Experiment gives AgInO2 (delafossite, R-3m) an electron mobility of 1.4 cm²/(V s) (film, 3.3e+20 carriers per cm³, 298 K, Hall mobility, n-type, Sn doped). PBEsol on HSE06 bands + spin-orbit coupling gives delafossite silver indium oxide ((0001)-plane biaxial strain: +1%) a mean mobility of electrons over crystal directions at 300 K of 329.7 cm²/Vs, a mean μ_e in the strained plane at 300 K of 298.4 cm²/Vs, an electron mobility perpendicular to the strained plane at 300 K of 392.2 cm²/Vs, a directionally averaged hole mobility at 300 K of 14.56 cm²/Vs, a mean mobility of holes parallel to the strained plane at 300 K of 16.05 cm²/Vs and a hole mobility perpendicular to the strained plane at 300 K of 11.57 cm²/Vs.
Measurements on TaC (B1, Fm-3m) at ambient pressure find a shear modulus of 220 GPa (300 K), a C11 of 595 GPa (single crystal, ultrasonics) and a C12 of 150 GPa (single crystal, neutron data). Measurements on TaC (Fm-3m) at ambient pressure find a Young's modulus of 560 GPa. PBEsol predicts that rock salt tantalum(IV) carbide (Fm-3m, no. 225) (at a pressure of 6 GPa) has a near-Fermi-level density of states (DOS, window half-width ≈ 0.2 eV) of 0.302 states/eV per atom, an average Fermi velocity of 9.959 10⁵ m/s, a Voigt–Reuss–Hill shear modulus of 238.9 GPa, a VRH Young's modulus of 590.4 GPa, a C11 of 831.1 GPa and a C12 of 142.9 GPa.
PBEsol predicts that chalcopyrite LiInTe2 (I-42d) has a C44 of 14.91 GPa, a frequency of the highest optical mode at Γ in the computed cell of 328.5 cm^-1, a VRH Poisson's ratio of 0.325, a v_L (polycrystal) of 2.874 km s⁻¹, a polycrystalline transverse sound velocity of 1.463 km s⁻¹ and a θ_D from the mean sound velocity of 153.1 K.
PET-OMAD-S (machine-learned potential) predicts that SrCa2NBi (P4/mmm, no. 123) has a Voigt–Reuss–Hill shear modulus of 44.95 GPa, a VRH Young's modulus of 104.9 GPa, a frequency of the highest optical mode at Γ in the computed cell of 405.5 cm^-1, a VRH Poisson's ratio of 0.167, a v_L (polycrystal) of 4.597 km s⁻¹ and a polycrystalline transverse sound velocity of 2.908 km s⁻¹.
r2SCAN gives RuIrCuPt (P4mm, no. 99) a near-Fermi-level density of states (DOS, window half-width ≈ 0.2 eV) of 0.672 states/eV per atom, a Voigt–Reuss–Hill shear modulus of 141.2 GPa, a VRH Young's modulus of 360.4 GPa, a C11 of 533.7 GPa, a C12 of 123.1 GPa and a C13 of 193.3 GPa.
PBE predicts that Mg2Si (Fm-3m) (-0.75% uniaxial strain along [110]) has a strain energy of 0.429 meV/atom and a uniaxial stress (tension positive) of -0.814 GPa.
MEAM (force field) predicts that B1 columbium carbide (under uniaxial strain of -1.2% in the [110] direction) has a strain energy of 2.347 meV/atom and a uniaxial stress (tension positive) of -5.280 GPa.
r2SCAN predicts that hcp Mg (P63/mmc) has an in-plane ρ_0 × λ (⊥ c) of 10.74 10⁻¹⁶ Ω m² and a ρ_0λ along c of 10.09 10⁻¹⁶ Ω m².
When Ni2Si (Pnma) is measured, the density is 7.4 g/cm³ (300 K). PBEsol predicts that dinickel silicide (Ni2Si) (I4/mmm, no. 139) has a density of 6.660 g cm⁻³, an average nearest-neighbor distance of 2.278 Å, an a-axis length of 3.623 Å, a length of lattice vector c of 5.526 Å and an average Ni-site bond length (10 nearest neighbors) of 2.489 Å.
PBEsol gives OsSi (P213) (on the lattice of CoSi) an average nearest-neighbor distance of 2.283 Å and an average Os-site bond length (13 nearest neighbors) of 2.510 Å.
PBEsol gives rutile tin(IV) oxide ((001)-plane biaxial strain: +0.75%) a relative change in the (001) interplanar spacing of -0.516 %.
PBEsol gives B20 PtAl (at a pressure of 7.5 GPa) a cell volume per atom of 13.9 Å^3/atom.